Relaxed structures from a DFT study of a free-standing (110) film of 8 cation layers cut from tetragonal (P42/nmc) ZrO2; indexed on a 3.6 × 3.6 × 5.2 Å cell, with 2 × (O replaced by 2 F) on each face per 26 Å² cell

They can include metastable forms, forms that only their symmetry keeps from distorting, and reference structures, such as a clean host or a free molecule. Many lattices were held, and may come from another functional. Learned potentials proposed many of the starting structures, and made any amorphous part.

A film (8 F, 28 O and 16 Zr atoms), relaxed in r2SCAN+rVV10:
52
Lattice="5.0837 0 0 0 5.2038 0 0 0 34.3" pbc="T T F"
F 1.028 1 6.976
F 3.57 1.599 6.976
F 1.413 3.728 7.344
F 3.955 4.074 7.344
Zr 2.518 0.158 8.162
Zr 5.06 2.441 8.162
O 4.275 0.746 9.214
O 1.733 1.853 9.214
O 4.369 3.306 9.86
O 1.827 4.497 9.859
Zr 2.551 2.735 10.868
Zr 0.009 5.068 10.868
O 1.296 1.187 11.907
O 3.838 1.412 11.907
O 1.303 3.783 12.236
O 3.845 4.02 12.237
Zr 2.547 0.132 13.27
Zr 0.005 2.467 13.27
O 4.282 0.757 14.335
O 1.74 1.842 14.335
O 4.329 3.349 14.922
O 1.787 4.454 14.922
Zr 2.602 2.703 15.963
Zr 0.06 5.1 15.963
O 1.37 1.111 17.104
O 3.912 1.488 17.104
O 1.282 3.676 17.26
O 3.824 4.127 17.26
Zr 2.521 0.018 18.453
Zr 5.063 2.581 18.453
O 3.812 1.044 19.721
O 1.27 1.556 19.721
O 3.821 3.62 19.743
O 1.28 4.183 19.743
Zr 5.079 0.001 21.005
Zr 2.537 2.599 21.005
O 1.234 3.658 22.223
O 3.776 4.148 22.223
O 1.161 1.092 22.336
O 3.703 1.51 22.336
Zr 5.014 2.667 23.513
Zr 2.472 5.138 23.513
O 3.322 3.387 24.564
O 0.78 4.419 24.564
O 3.503 0.839 25.044
O 0.961 1.763 25.044
Zr 0.047 0.128 26.183
Zr 2.589 2.474 26.183
F 1.083 3.646 27.045
F 3.625 4.16 27.045
F 1.575 0.945 27.324
F 4.117 1.657 27.324

A film (8 F, 28 O and 16 Zr atoms), relaxed in r2SCAN+rVV10:
52
Lattice="5.0837 0 0 0 5.2038 0 0 0 34.4" pbc="T T F"
F 0.964 1.096 6.993
F 3.506 1.796 6.994
F 1.444 3.801 7.283
F 3.986 4.294 7.287
Zr 2.487 0.277 8.14
Zr 5.03 2.614 8.14
O 4.135 0.971 9.267
O 1.594 1.922 9.264
O 4.305 3.52 9.773
O 1.763 4.575 9.77
Zr 0.052 0.068 10.815
Zr 2.597 2.821 10.814
O 1.37 1.244 11.969
O 3.912 1.649 11.977
O 1.298 3.814 12.114
O 3.84 4.283 12.121
Zr 2.533 0.168 13.315
Zr 5.083 2.729 13.316
O 3.845 1.18 14.569
O 1.311 1.712 14.551
O 3.868 3.769 14.638
O 1.32 4.324 14.624
Zr 5.079 0.122 15.866
Zr 2.556 2.742 15.865
O 1.28 1.182 17.103
O 3.818 1.7 17.142
O 1.288 3.78 17.132
O 3.834 4.305 17.171
Zr 2.511 0.14 18.404
Zr 0.026 2.739 18.405
O 1.332 1.702 19.618
O 1.223 4.305 19.633
O 3.835 1.133 19.709
O 3.801 3.732 19.72
Zr 5.021 0.017 20.968
Zr 2.6 2.621 20.966
O 1.222 1.144 22.139
O 1.319 3.745 22.143
O 3.76 1.545 22.32
O 3.865 4.147 22.325
Zr 2.415 0.041 23.448
Zr 0.124 2.642 23.448
O 1.499 1.669 24.587
O 1.041 4.271 24.588
O 3.737 0.543 24.987
O 3.887 3.145 24.988
Zr 2.716 1.995 26.198
Zr 4.909 4.597 26.197
F 1.531 0.363 26.946
F 1.011 2.965 26.946
F 4.087 0.954 27.406
F 3.539 3.555 27.407
